TASK gives orthorhombic GaB₂N₂P (Fmm2) a hole mass (harmonic mean over directions) of 1.023 m_e. GGA-PBEsol gives rhombohedral Zn₄Be₃Se₃Te₄ (R3m) a hole mass (harmonic mean over directions) of 0.311 m_e. r2SCAN+rVV10 predicts that h-BN (P6₃/mmc) (under uniaxial strain of +1% in the [11̄00] direction) (remark: doubtful) has a hole mass (harmonic mean over directions) of 1.011 m_e. r2SCAN+D3(BJ) predicts that CS2 (Cmce) (at 3 GPa) (remark: doubtful) has a hole mass (harmonic mean over directions) of 0.770 m_e. r2SCAN+rVV10+SOC gives triclinic C₁₈H₁₄O₂Se₂ (P1̄) (remark: doubtful) a hole mass (harmonic mean over directions) of 1.481 m_e. HSE06 predicts that ilmenite-type MgGeO₃ (under uniaxial strain of -0.5% in the [11̄00] direction) (remark: doubtful) has a hole mass (harmonic mean over directions) of 1.546 m_e. LDA predicts that tetragonal K₂MnCl₄Br₂ (I4/mmm) (under uniaxial strain of +1.2% in the [001] direction) (remark: doubtful) has a hole mass (harmonic mean over directions) of 1.189 m_e. GGA-PBEsol predicts that tetragonal HfTiO₄ (P4̄m2) (fixed HfSnO₄ cell) has a hole mass (harmonic mean over directions) of 1.515 m_e. r²SCAN gives triclinic Ag₂ScAlSTe₃ (P1) (fixed Ag₂AlGaSTe₃ cell) a hole mass (harmonic mean over directions) of 0.846 m_e. GLLB-SC predicts that alpha-cristobalite SiO2 (P41212) has a hole mass (harmonic mean over directions) of 2.372 m_e. GGA-PBEsol predicts that rhombohedral CuGaSi₂O₆ (R3) ((0001) biaxial strain, ε = -2%) (remark: doubtful) has a hole mass (harmonic mean over directions) of 4.997 m_e. LAK predicts that AgAlSiTe4 (I-4) (+2.4% uniaxial strain along [001], other dimensions held) (remark: doubtful) has a hole mass (harmonic mean over directions) of 1.078 m_e. optB88-vdW gives rhombohedral SbGaCl₆ (R3̄) a hole mass (harmonic mean over directions) of 1.497 m_e. GGA-PBEsol predicts that In2AsPS6 (Pmmn) has a hole mass (harmonic mean over directions) of 0.688 m_e, a highest zone-centre vibration of the computed cell of 610.6 cm⁻¹ and an energy relative to the Imm2 order of -0.403 meV/atom. r2SCAN+D3(BJ) gives orthorhombic CSe₂ (Cmce) a hole mass (harmonic mean over directions) of 0.778 m_e. vdW-DF2 predicts that tetragonal BaCa₃Mg₄Sb₄H₄ (I4mm) has a hole mass (harmonic mean over directions) of 0.448 m_e.